At the r2SCAN level, the D513 Ni2Al3(11-20) / 7 atomic planes of N-terminated rock-salt TiN(111) / D513 Ni2Al3(11-20) junction (listed from the bottom up, matched at 3:14:3 surface cells, strained by up to 4.1%, each crystal's close-packed rows turned from the last one's by 17° then 17°) (remark: an idealized interface; a lower structure may exist) shows a net Bader charge per unit area of the lower Ni2Al3 of 14.8 e/nm², a σ_Bader(TiN) of -29.6 e/nm² and a net Bader charge per area of the upper Ni2Al3 of 14.8 e/nm².
At the r2SCAN level, the D513 Ni2Al3(11-20) / 7 atomic planes of Ta-terminated rock-salt TaN(111) / D513 Ni2Al3(11-20) junction (layers bottom-up, 4:16:4 surface cells, max. strain 2.1%, close-packed directions parallel) (remark: an idealized interface) shows a net Bader charge per unit area of the lower Ni2Al3 of -1.1 e/nm², a σ_Bader(TaN) of 2.2 e/nm² and a net Bader charge per area of the upper Ni2Al3 of -1.1 e/nm².